Crystal	Symmetry	Theory	Result
V4ZnGeC2	P-6m2	r²SCAN	position of the reflectivity dip 740 nm; reflectivity at the dip wavelength 52 %
C15H20Cl2N2Ru	P-1	r2SCAN+rVV10	effective mass of electrons 5.20 m_0
La4SbAsTe2	P2/m	r2SCAN+rVV10	C11 105 GPa; C12 32.4 GPa; C13 48.2 GPa; C22 106 GPa; C23 47.7 GPa; C33 87.0 GPa
C11H12N4O	C2/c	r2SCAN+rVV10 shifted to the HSE06 gap	direct absorption onset at α = 1 μm⁻¹ 4.08 eV; computed optical absorption onset relative to Eg 0.01 eV; direct absorption onset at α = 10 μm⁻¹ 4.19 eV; α_direct at λ = 589 nm 0.00 per μm; η_max of an ideal 0.5 μm thick solar cell (direct transitions only) 0.0 %
ZrBr2Cl6	C2/c	r2SCAN+rVV10	hull distance 38 meV atom⁻¹; cohesive energy of the solid 3.09 eV atom⁻¹; mass per unit volume 2.90 g/cm^3
NiIrSn4	P4/mmm	r²SCAN	imaginary part of the interband dielectric function at 3 eV 11; imaginary part of the interband dielectric function at 5 eV 12
SrEu2Al2Ge4	C2/m	r²SCAN	V/N 23.4 Å³ per atom
Li3PaPu2S6	C2/m	r²SCAN	DOS(EF) (with SOC) 0.55 per eV per atom